Task: estimate the PET-OMAD-S (machine-learned potential) result for ordered InP0.5Sb0.5 (R3m, #160) (+1.6% biaxial strain in the (11-20) plane, other dimensions held).
Answer: E(ε) − E(0) 5.428 meV atom⁻¹ and average in-plane stress (tensile positive) 1.750 GPa

Task: estimate the PET-OMat-S (machine-learned potential) result for anatase TiO2 (I41/amd, #141) (-2.25% uniaxial strain along [001]).
Answer: E(ε) − E(0) 2.137 meV atom⁻¹ and stress along the uniaxial loading direction (positive for tension) -2.587 GPa

Task: estimate the rigid-ion Morse (force field) result for ordered Ba0.5Ca0.5TiO3 (P4/mmm, #123) (+0.75% biaxial strain in the (001) plane).
Answer: E(ε) − E(0) 1.061 meV atom⁻¹ and average in-plane stress (tensile positive) 1.847 GPa

Task: estimate the PET-OMat-S (machine-learned potential) result for Ga5AlN6 (P31m) (+1.5% biaxial strain in the (0001) plane).
Answer: E(ε) − E(0) 6.609 meV atom⁻¹ and average in-plane stress (tensile positive) 5.904 GPa

Q: What does PET-OMat-S (machine-learned potential) give for MnFePtNi9 (P4mm, #99) (+3.6% shear strain between [110] and [001])?
A: The E(ε) − E(0) is 5.676 meV atom⁻¹ and the σ_shear is 4.421 GPa.

Task: estimate the GFN1-xTB (tight binding) result for wurtzite InP (+2.4% uniaxial strain along [0001]).
Answer: E(ε) − E(0) 4.748 meV atom⁻¹ and stress along the uniaxial loading direction (positive for tension) 2.410 GPa

Task: estimate the PET-OMAD-S (machine-learned potential) result for ScInSe3 (I-4m2, #119) (-3% biaxial strain in the (001) plane).
Answer: E(ε) − E(0) 17.95 meV atom⁻¹ and average in-plane stress (tensile positive) -3.934 GPa

Task: estimate the DFT (PBEsol) result for cubic perovskite CsHgF3 (-1.2% biaxial strain in the (001) plane).
Answer: E(ε) − E(0) 2.338 meV atom⁻¹ and average in-plane stress (tensile positive) -1.359 GPa